Simulation summary

Task: estimate the r2SCAN with a full core hole result for an O atom (neighbours Zn at 1.91 Å (which has 4 O), Zn at 1.94 Å (4 O), Zn at 1.97 Å (4 O), Zn at 2.01 Å (5 O)) in amorphous In-Ga-Zn-O (In:Ga:Zn = 1:3:2) (quenched structure 5, no defects, broadening of 1 eV, energy axis shifted so the ZnO peak matches experiment) (remark: not checked against measurements; a learned potential made the glass).
Answer: peak absorption cross section at the oxygen K edge (1st peak out of 4) 0.81 Mb, oxygen K-edge photoabsorption cross section at peak 2 of 4 0.99 Mb, oxygen K-edge X-ray absorption cross section at peak 3 of 4 0.60 Mb and σ$_{peak}$ (O K-edge, peak 4 of 4) 0.63 Mb

Task: estimate the r2SCAN+rVV10 on rescaled rev-vdW-DF2 geometries result for outward fluorine transport at the (100)-oriented molybdenum surface (fluorine at 1.3 atoms/nm², resurfacing from the most favorable site at most 2.15 Å deep to the most favorable surface site) (remark: not checked against measurements).
Answer: overall energy barrier without zero-point correction 0.28 eV

Task: estimate the optB88-vdW//rev-vdW-DF2 result for the reaction 3 Al(CH3CH(CH2)CH3)3(g) + Cu(acac)2(g) → CuAl(s) + 2 Al(CH3CH(CH2)CH3)2(acac)(g) + 5 CH3C(CH2)CH3(g) + 5/2 H2(g) (acac: acetylacetonate) (remark: this method missed its lab check, putting depositions too far uphill).
Answer: ZPE-uncorrected reaction energy (electronic energies only) -2.10 eV, Gibbs reaction energy at 200 °C, all gases at 1 bar each -6.41 eV, Gibbs reaction energy at 300 °C, all gases at 1 bar each -7.17 eV and Gibbs reaction energy at 400 °C, all gases at 1 bar each -7.94 eV

Q: What does DFT (r2SCAN) give for an O atom (bonded to 1 Ga and 3 Zn; 2.82 Å from the defect) at an O vacancy holding two H (charge +2; as one H on metal and a hydroxyl; the missing O was bonded to 2 Ga and 1 Zn; nearest metals Ga at 1.7 Å, Zn at 2.0 Å, Ga at 2.9 Å, Zn at 3.0 Å and Ga at 3.3 Å) in amorphous Ga-Zn-O with Ga:Zn = 1:5 (remark: not checked against measurements; a learned potential made the glass; without the cell's charged background, about 0.2 eV higher per unit of positive charge; with the core hole its sign may differ)?
A: The initial-state O 1s core-level shift (CLS) from the mean O binding energy in the defect-free film is 0.64 eV and the initial-state chemical shift of the O 1s XPS binding energy from the same atom's defect-free value is 0.04 eV.

Q: What does r2SCAN on r2SCAN+rVV10 geometries give for intact adsorbed Pt(MeCp)Me3 on bare Co(0001) slab (coverage = 1.19/nm2) (remark: at best metastable, as a reacted form is lower)?
A: The electron work function (EWF) with adsorbate is 3.72 eV.

Q: What does HISS give for an O vacancy near the a-SiO$_2$/monolayer-MoS$_2$ interface (interface 2, depth 3.2 Å into a-SiO$_2$, 2 silicon neighbors) (remark: one site in one model; not converged with the cell's size; the same calculation in HSE06 missed its lab check)?
A: The effective U for charge state +1 is -0.90 eV.

Task: estimate the DFT (r2SCAN) result for a-ZrO$_2$/a-Al$_2$O$_3$ interface with a nearby oxygen vacancy (interface 1, depth 2.0 Å into a-ZrO$_2$, 3 zirconium neighbors) (remark: one site in one model; shallow levels aren't counted; the defect moves or rebonds away from this site; a lower structure may be missing).
Answer: stable charge state q at E$_F$ = E$_V$ (amorphous ZrO$_2$) 2 e and stable charge state with the Fermi level at the conduction band minimum of a-ZrO$_2$ -1 e

Task: estimate the PBEsol ΔSCF on r2SCAN+rVV10 geometries result for a Ti atom (bonded to 4 Cl, and to O of the surface) of intact adsorbed TiCl4 on clean (001) face of HfO$_2$ in the monoclinic phase (coverage = 0.95/nm2) (remark: not checked against measurements; the surface is metastable, as it has a lower form; at best metastable, as a reacted form is lower; less sure, as electrons probably drifted into a level that the hole pulls down; less sure for a transition metal in a compound).
Answer: E$_B$(Ti 2p3/2) − E$_B$(Ti 2p3/2 of Ti bonded to 4 Cl in gas-phase TiCl$_4$) -1.49 eV

Q: What does ωB97M-V/C-PCM//B3LYP-D4 give for aqueous Si-Cl bond hydrolysis in the halogen-etched Si model cluster Si(SiH$_3$)$_3$-Cl (in neat water with 6 additional explicit waters, direct route without adduct formation) (remark: this method missed its lab check; the change with temperature is unreliable)?
A: The log10 k (Eyring, per bond, k in s⁻¹, 80 °C, pure water) is 5.4 and the log10 k (Eyring, per bond, k in s⁻¹, 160 °C, pure water) is 5.2.

Task: estimate the ωB97M-V/SMD//B3LYP-D4 with 12 explicit outer waters and a learned potential's vibrations result for the aqueous conversion of [Ba(C6H4O2)(H2O)6] (dodecahedral, singlet, ligand bound by 2 phenolic O) to [Ba(C6H4O2)(H2O)5] (pentagonal bipyramidal, singlet, ligand bound by 2 phenolic O) (balanced by liquid water; ligand, in any protonation state: catecholate) (remark: not checked against measurements; unsure by about 10 kJ/mol).
Answer: Gibbs energy change under standard-state conditions at 25 °C 17.0 kJ/mol

Task: estimate the r2SCAN+rVV10 result for a single Y atom adsorbed on Ni(100) (remark: this method missed its lab check on metal adatoms).
Answer: adsorption energy relative to the free atom (negative = bound) -5.960 eV

Task: estimate the harmonic transition-state theory on optB88-vdW//rev-vdW-DF2 result for the bond-breaking step that turns adsorbed CH3C(CH2)NCCH3 into adsorbed CH3CNC(CH2)CH2 plus hydrogen adatom on Co/Si-terminated CoSi2(110) (remark: the same calculation in rev-vdW-DF2 missed its lab check on barriers; the surface itself rearranges).
Answer: log₁₀ of the forward rate constant k$_f$ (s⁻¹) at 200 °C 5.8, log₁₀ of the forward rate constant k$_f$ (s⁻¹) at 300 °C 7.1, log₁₀ of the forward rate constant k$_f$ (s⁻¹) at 400 °C 8.0 and lg(k$_{rev}$/s⁻¹) at 300 °C, site-normalised, unit coverages 8.4

Q: What does ωB97M-V/C-PCM//B3LYP-D4 give for the aqueous oxidation of the Si-Si bond of SiF3-SiH3 (a cluster model of silicon) by H2O2 with HCl (3 further explicit waters, etchant at 1 mol/L, its parts already together, multistep oxidation) (remark: this method missed its lab check)?
A: The ΔG‡(25 °C, largest rise from reactants or any earlier minimum) is 73.1 kJ/mol and the log10 of the Eyring rate constant per bond (s⁻¹) at 25 °C and 1 M preassociated etchant is 0.0.

Task: estimate the r2SCAN+rVV10 result for the band of the Hf-N stretch of N bonded to two C and Hf (mixed with the skeletal bend at N bonded to two C and Hf; the 3rd highest in wavenumber of 3 such; one mode per cell) at the reacting site after the step O-H* + Hf(NEtMe)4 → O-Hf(NEtMe)3* + HNEtMe on amorphous SiO2 with 4.1 OH per nm² (1.5 nm² cell) (remark: one small patch, and a learned potential made the glass; the product may have lower forms).
Answer: mean bond length ⟨r⟩ of the stretching bonds 2.100 angstrom, Cartesian interatomic force constant along the bond 13.0 eV/Å² and relative contribution of the named vibration to the band 28 %

Q: What does DFT (r2SCAN) give for Ti at the Σ9 (221)[1$\bar{1}$0] symmetric tilt grain boundary in fcc Ir (substitutional solute on the Ir site, 4.51 atoms nm⁻²)?
A: The shortest Ti-Ir contact is 2.64 angstrom, the nearest-neighbor Ti-Ti distance (shortest) is 2.72 angstrom, the Bader charge of the Ti solute is 1.54 e and the normal expansion relative to the clean grain boundary is 0.00 angstrom.

Q: What does r2SCAN+rVV10 give for an N atom (bonded to 2 C and Sb, and to Cu of the surface; one of 2 alike) of intact adsorbed Sb(NMe2)3 on bare Cu(111) (coverage 1.14 per nm²)?
A: The N-C bond distance is 1.46 angstrom, the N-Sb bond distance is 2.36 angstrom, the N(adsorbate)-Cu(surface) bond distance is 2.02 angstrom and the z coordinate relative to the highest non-hydrogen atom of the slab without adsorbate is 2.2 angstrom.

Q: What does ωB97M-V/SMD//B3LYP-D4 give for the aqueous cleavage of the Ge-O bond of GeH(SiH3)2-OH (a cluster model of SiGe) by OH⁻ (3 further explicit waters, etchant at 1 mol/L, associative path) (remark: this method missed its lab check)?
A: The G(reactant complex) − G(separated reactants) at 25 °C is 12.9 kJ/mol, the Gibbs free energy of the first transition state (Ge-O bond formation and H transfer) relative to the separated reactants at 25 °C is 32.7 kJ/mol, the Gibbs free energy of the intermediate (adduct) relative to the separated reactants at 25 °C is 29.5 kJ/mol, the G$_{rel}$ of transition state 2 (H transfer and Ge–O bond rupture, 25 °C, zero at the isolated reactants) is 36.9 kJ/mol and the free energy of the product complex with respect to the isolated reactants at 25 °C is 12.6 kJ/mol.

Q: What does DFT (r2SCAN) give for B on Al's site next to Sc on Al's site in wurtzite AlN (P63mc) (charge +1, Cs symmetry)?
A: The average distance between the defect B atom and 3 neighboring N atoms is 1.515 angstrom and the total magnetic moment (spin contribution) is 1 μB.

Task: estimate the PBEsol ΔSCF on r2SCAN+rVV10 geometries result for a Hf atom (bonded to O and 11 C, and to O of the surface) of intact adsorbed Hf(MeCp)2Me(OMe) on a-Al$_2$O$_3$ (7.2 OH/nm²) (coverage = 0.45/nm2) (remark: its lab check passed, but had no case like this; one small patch, and a learned potential made the glass; the surface is metastable, as it has a lower form; its calibration, in a metal, may not carry over; a bond of the surface opens; less sure for a transition metal in a compound).
Answer: Hf 4f7/2 core ionization energy (relative to the vacuum level of the surface with no adsorbate, calibrated using one experimental peak) 20.48 eV

Task: estimate the r2SCAN on HSE06 geometries result for the (C$_{N}$ + Mg$_{B}$) complex in h-boron nitride (P6$_3$/mmc) (at the measured lattice, charge +1, spin 1/2, about Cs symmetry, nucleus: C with 2 B at 1.49 Å and 1 Mg at 2.10 Å, part of the defect, 2.69 Å from the atom with the most spin).
Answer: Voronoi atomic spin population ρ -0.090 electrons

Q: What does r2SCAN+rVV10 give for the reaction Mg-O + H2 → Mg-H + H-O of one molecule with one Mg-O bond in amorphous MgSiO3 (at one 2.03 Å bond picked as typical, with the attacked Mg bonded to 5 O, and the leaving O to 1 Si and 2 Mg at angles of 121° and 124° to the bond, with the molecule beside it, before it reacts) (remark: a learned potential made the glass)?
A: The atoms-in-molecules (AIM) charge on the Mg undergoing attack is 1.70 e, the Bader charge of the leaving oxygen is -1.64 e, the QTAIM charge of the molecule's attacking H atom is -0.01 e and the atoms-in-molecules (AIM) net charge of the transferred hydrogen is -0.02 e.

Task: estimate the r2SCAN-D4/SMD//B3LYP-D4 result for the aqueous-phase hydrolysis of the Si-C linkage by H$_3$O⁺ in the Si(OH)$_3$-CH$_3$ cluster representing a low-κ organosilicate dielectric (no further explicit waters, etchant at 1 mol/L, direct path with no adduct) (remark: this method missed its lab check; with so few waters the separated reactants lie too high, so the etchant seems too reactive).
Answer: ΔG‡ of the first step (H transfer) measured from the separated reactants at 25 °C 105.5 kJ/mol, Gibbs free energy of the intermediate (bond intact) relative to the separated reactants at 25 °C 88.8 kJ/mol, Gibbs energy of the second transition state relative to the separated reactants (Si-O forms and Si-C breaks, 25 °C) 106.5 kJ/mol and free energy of the product complex with respect to the isolated reactants at 25 °C -42.9 kJ/mol

Q: What does rev-vdW-DF2 give for Ru(Me-amd)2(CO)2 adsorbed on Ru(0001) precovered with 5.0 H per nm² (1.59 nm² cell, Me-amd: N,N'-dimethylacetamidinate) (remark: the search may have missed a lower arrangement of the layer)?
A: The maximum Ru–C bond distance in the adsorbate is 2.17 angstrom and the maximum C–O bond distance in the adsorbate is 1.21 angstrom.

Task: estimate the HSE06-D3(BJ)//r2SCAN+rVV10 with a CCSD(T) cluster correction result for the etch step (*N)2(*NH)SiH + HF(g) + HF(g) → (*N)(*NH)SiHF + *NH + HF(g) (HF breaking the Si-N back bond (to *N), with a second HF as the proton's relay) on β-Si$_3$N$_4$(0001) with 6.0 Si-H and 6.0 NH per nm² (1.50 nm² supercell) (remark: r2SCAN+rVV10 missed its lab check on barriers).
Answer: energy barrier from the adsorbed reactants to the transition state 0.90 eV, transition-state energy relative to the separated reactants 0.08 eV and reverse activation energy relative to the adsorbed products 0.34 eV

Task: estimate the binary-encounter-Bethe (BEB) theory on G0W0 levels//ωB97X-D3(BJ) result for gaseous Te(OH)2 (name: dihydroxotellurium) (remark: this method missed its lab check).
Answer: maximum total electron ionization cross section σ$_{max}$ 9.07 Å²

Q: What does PBE0-D3(BJ)//ωB97X-D3(BJ) give for the gas-phase ligand exchange VOCl3 + Al(N(CH3)2)3 → VO(N(CH3)2)Cl2 + Al(N(CH3)2)2Cl (remark: not checked against measurements; one step's saddle wasn't found in DFT)?
A: The TS enthalpy at 298 K relative to separated reactants (singlet pathway, step 1 of 2) is -45.9 kJ/mol.

Task: estimate the DFT (r2SCAN) result for an O atom (bonded to 1 In and 2 Zn; 3.02 Å from the defect) at interstitial H (charge +1; as a hydroxyl; nearest metals Ga at 2.3 Å, Ga at 2.6 Å, In at 2.7 Å, Zn at 3.2 Å and In at 3.2 Å) in amorphous In-Ga-Zn-O (In:Ga:Zn = 4:1:1) (remark: such values missed their lab check; a learned potential made the glass).
Answer: ¹⁷O quadrupole coupling C_Q (eQV_zz/h) 5.11 MHz and electric-field-gradient (EFG) asymmetry η 0.22

Q: What does PBEsol on rescaled r2SCAN geometries give for a freestanding nanowire (growth direction [100], diameter 0.6 nm) of ScAl (Pm$\bar{3}$m) (modeled as a periodic Al$_3$Sc$_2$ cell of 5 atoms) (remark: functionals differ widely on its moments)?
A: The largest atomic moment, m$_{max}$ is 0.05 μB, the minimum local magnetic moment (negative if antiparallel to the largest) is 0.00 μB and the net magnetic moment per 5-atom cell (sum of atomic moments) is 0.11 μB.

Q: What does LAK on r2SCAN geometries give for the nearest metal to an H on metal at an O vacancy holding one H (charge +1) in amorphous Ga-Zn oxide (Ga:Zn = 1:1) (remark: such values missed their lab check; a learned potential made the glass; some sites include a lasting rearrangement of the glass)?
A: The absolute ⁶⁷Zn C_Q (mean of 10 sites where that metal is Zn) is 22.2 MHz, the minimum magnitude of the ⁶⁷Zn quadrupolar coupling constant C_Q over 10 sites where that atom is Zn is 8.2 MHz, the 10-site maximum of the magnitude of C_Q = eQV_zz/h for Zn-67 where the atom in question is Zn is 51.1 MHz and the ⁶⁷Zn C_Q magnitude std. dev. (1σ, 10 Zn sites) is 11.4 MHz.

Task: estimate the DFT (r2SCAN) result for polar orthorhombic (Pca21) Hf$_{0.5}$Zr$_{0.5}$O$_2$ with Tm on 6.25% of the cation sites and compensating vacancies on 1.56% of the O sites (relaxed lattice parameters and positions (zero stress), one Hf$_{15}$Zr$_{15}$Tm$_2$O$_{63}$ SQS, no configurational averaging) (remark: not checked against measurements; 4f levels left out).
Answer: calculated electronic band gap (counting any defect levels) 3.86 eV

Q: What does HSE06 (relaxed in HSE06) give for interstitial oxygen in amorphous indium zinc oxide (In:Zn = 1:2) (Fermi level at the conduction band edge, relative to ½O$_2$) (remark: a learned potential made the glass; not checked against measurements, and a related check on crystals missed)?
A: The site-to-site variation (standard deviation) of ΔH$_f$ for the defect with charge -2 is 0.37 eV.

Task: estimate the rev-vdW-DF2 result for an ordered monolayer of the thiol C6HF5S (R-SH → RS* + ½ H2, R = pentafluorophenyl) on adsorbate-free Ta(110) surface (remark: this kind of calculation missed its lab check; at one density or more, a packing with broken molecules is lower, so the layer may not last; at one density or more, a ring has leant over, and binds through its carbons).
Answer: packing density with the lowest energy per molecule among 3.26, 3.72 and 4.35 3.26 molecules/nm²